At the PBEsol level, Bi1 Sb5 Te8 (Immm) shows a DOS near E$_{F}$ (about ±0.4 eV) of 0.374 states/eV per atom and an energy of mixing ΔE$_{mix}$ (reference states: Bi$_{3}$Te$_{4}$ and Sb$_{3}$Te$_{4}$, both in space group Cmmm) of -4.898 meV per atom. According to N12, Ni1 Sc1 Ti1 (Pnma) has a DOS near E$_{F}$ (about ±0.4 eV) of 0.941 states/eV per atom. According to HSE06, an Al atom occupying a Ga lattice site (8-fold site) in Ca1 Ga3 Rh1 (I4mm) (substituted fraction x = 1/15) has a DOS near E$_{F}$ (about ±0.4 eV) of 0.402 states/eV per atom. According to r2SCAN+SOC, a neutral missing Sr atom in Si1 Sr1 Zn1 (P6$_{3}$/mmc) (periodic cell with 24 atoms) has a DOS near E$_{F}$ (about ±0.4 eV) of 0.396 states/eV per atom. At the r²SCAN level, Ag6 Au5 In3 (P3m1) shows a DOS near E$_{F}$ (about ±0.4 eV) of 0.280 states/eV per atom. At the optB88-vdW level, Y on a lattice site (14-fold site) in W (wolfram) (Pm-3n) (substituted fraction x = 1/32) shows a DOS near E$_{F}$ (about ±0.4 eV) of 0.512 states/eV per atom. At the HSE06 level, a Sc atom occupying a Zr lattice site (site 2 of 2) in N7 Nb1 Ti2 Zr4 (R-3m) (with 8.33% scandium) shows a DOS near E$_{F}$ (about ±0.4 eV) of 0.288 states/eV per atom. At the r²SCAN level, a neutral missing Ta atom in Mo1 Ta2 Ti6 (P-3) (periodic cell with 27 atoms) shows a DOS near E$_{F}$ (about ±0.4 eV) of 1.145 states/eV per atom. At the r²SCAN level, a neutral missing Ti atom in Ga2 N1 Ti3 (P4$_{1}$32) (periodic cell with 24 atoms) shows a DOS near E$_{F}$ (about ±0.4 eV) of 0.611 states/eV per atom. At the HSE06 level, In substituting for Au in Sc2AuAl3 (R-3m) (1 in 8) shows a DOS near E$_{F}$ (about ±0.4 eV) of 0.542 states/eV per atom. At the LDA level, Cu5 Ni1 V2 (P-4m2) shows a DOS near E$_{F}$ (about ±0.4 eV) of 0.777 states/eV per atom. According to vdW-DF3-opt2, V substituting for Mo in Mo2CSi (P-6m2) (1 in 18) has a DOS near E$_{F}$ (about ±0.4 eV) of 0.541 states/eV per atom. At the PBEsol level, W substituting for Hf (site 3 of 3) in Hf3Ti3C2N4 (P3m1) (1 in 12) shows a DOS near E$_{F}$ (about ±0.4 eV) of 0.317 states/eV per atom. At the GFN1-xTB (tight binding) level, a P atom occupying a Ge lattice site (site 6 of 6) in C1 Ge6 Si6 Sn1 (Cm) (substituted fraction x = 1/18) shows a DOS near E$_{F}$ (about ±0.4 eV) of 0.103 states/eV per atom. According to r²SCAN, a Nb atom occupying a Ta lattice site in Mo3 Ta1 W5 (P-1) (substituted fraction x = 1/4) has a DOS near E$_{F}$ (about ±0.4 eV) of 0.417 states/eV per atom. According to HSE06, As substituting for Si (site 1 of 5) in VCo2NiSi5 (P3m1) (1 in 20) has a DOS near E$_{F}$ (about ±0.4 eV) of 0.145 states/eV per atom. According to r²SCAN, a neutral missing N atom in Hf1 N1 Sn1 Zr1 (P-6m2) (periodic cell with 32 atoms) has a DOS near E$_{F}$ (about ±0.4 eV) of 0.432 states/eV per atom. At the r2SCAN-L level, Hf1 Nb2 O9 Sr3 (P4/mmm) shows a DOS near E$_{F}$ (about ±0.4 eV) of 0.182 states/eV per atom. At the HSE06 level, Hf1 Te1 (P-6m2) shows a DOS near E$_{F}$ (about ±0.4 eV) of 0.124 states/eV per atom. According to LDA, a neutral C interstitial in NiAu3 (P4/mmm) (32-atom cell) (remark: doubtful: the average over energy may be far from the value at the Fermi level itself, and can even change the other way) has a DOS near E$_{F}$ (about ±0.4 eV) of 0.591 states/eV per atom. According to HSE06, PdPt5B4 (C2) has a DOS near E$_{F}$ (about ±0.4 eV) of 0.107 states/eV per atom and an energy of mixing ΔE$_{mix}$ (reference states: Pt$_{3}$B$_{2}$ and Pd$_{3}$B$_{2}$, both in space group R-3c) of -11.94 meV per atom. At the PBEsol level, an Al atom occupying a Si lattice site in Ir2 Si1 (Pnma) (substituted fraction x = 1/8) shows a DOS near E$_{F}$ (about ±0.4 eV) of 0.464 states/eV per atom. According to r2SCAN+rVV10, a vanadium atom occupying a Cr lattice site in Cr1 O4 Sc1 (Cmcm) (substituted fraction x = 1/6) has a DOS near E$_{F}$ (about ±0.4 eV) of 0.266 states/eV per atom, a spin polarisation in the vicinity of the Fermi level of 99.95 %, a total spin magnetic moment of the cell of 5 μB and a highest spin moment of any atom of 0.847 μB. At the HSE06 level, an Au atom occupying an Ag lattice site in Ag1 Al4 Cu3 La2 (P-4m2) (substituted fraction x = 1/4) shows a DOS near E$_{F}$ (about ±0.4 eV) of 0.523 states/eV per atom.